Computed values

Compound & Symmetry & Theory & Formation enthalpy [eV per atom] \\
\hline
TlGe3SbTe5 & R3m & r2SCAN+rVV10 & -0.11 \\
Ho$_{3}$GaO$_{6}$ & Cmc2$_{1}$ & DFT-r2SCAN & -3.51 \\
Hf$_{3}$Al & P6$_{3}$/mmc & DFT-r2SCAN & -0.24 \\
Sc3Pt2In3 & Cmcm & DFT-r2SCAN & -0.80 \\
Zr$_{2}$GeAs$_{3}$ & P-4m2 & vdW-DF-cx & -0.88 \\
Sc4Bi3 & I-43d & r2SCAN+rVV10 & -0.77 \\
CsRb$_{2}$Au$_{7}$ & Amm2 & DFT-r2SCAN & -0.32 \\
ruthenium trioxide (RuO$_{3}$) & P6$_{3}$22 & DFT-r2SCAN & -0.83 \\
Ta2NbWS8 & Imm2 & rev-vdW-DF2 & -1.07 \\
MoBr$_{2}$Cl$_{3}$ & P-1 & r2SCAN+U+rVV10 & -0.73 \\
Pu$_{2}$AlSi$_{2}$ & P4/mbm & DFT-r2SCAN & -0.60 \\
TbFeAl & Amm2 & DFT-r2SCAN & -0.28 \\
LaRh$_{3}$P & P4mm & DFT-r2SCAN & -1.01 \\
Mg$_{3}$Bi$_{2}$O & Cmcm & r2SCAN+rVV10 & -1.03 \\
BaMg5Sn2 & P4/mmm & DFT-r2SCAN & -0.25 \\
half-Heusler MgAuSn & - & DFT-r2SCAN & -0.47 \\
AgCdInSe$_{3}$ & Cm & DFT-r2SCAN & -0.60 \\
TiNbAlC & P6$_{3}$mc & DFT-r2SCAN & -0.72 \\
PrScO3 & Pnma & DFT-HSE06 & -3.61 \\
Ca$_{8}$Fe$_{5}$Al$_{3}$O$_{20}$ & Pm & r2SCAN+U & -2.80 \\
Sc3Se4 & C2/m & r2SCAN+rVV10 & -1.93 \\
Cu2HgSiTe3S & Cm & DFT-r2SCAN & -0.21 \\
Ti4NbN4 & C2/m & DFT-r2SCAN & -1.63 \\
La$_{2}$Pd$_{12}$As$_{7}$ & P-3 & DFT-r2SCAN & -0.70 \\
FePd$_{4}$ & I4/m & DFT-r2SCAN & -0.12 \\
Tc$_{2}$Si & Pnma & DFT-r2SCAN & -0.27 \\
Ni$_{4}$Ta$_{2}$O$_{9}$ & P-3c1 & DFT-r2SCAN & -2.06 \\
WTc2Si & Fm-3m & DFT-r2SCAN & -0.32 \\
Cu$_{2}$SiSe$_{3}$ & Cc & r2SCAN+rVV10 & -0.34 \\
Cu$_{5}$V$_{2}$O$_{10}$ & P2$_{1}$/c & r2SCAN+U & -1.45 \\
Mg30MnNbO32 & P4/mmm & r2SCAN+U & -2.94 \\
LiAlAs$_{2}$O$_{7}$ & C2 & r2SCAN+rVV10 & -2.03 \\